Crystal; Symmetry; Method; Calculated E_gap [eV]
RbRuF6 (rubidium hexafluororuthenate(V)); R-3m; HSE; 3.93
Mg1 O5 Sn2; Cmcm; DD-RSH-CAM with spin-orbit coupling; 5.22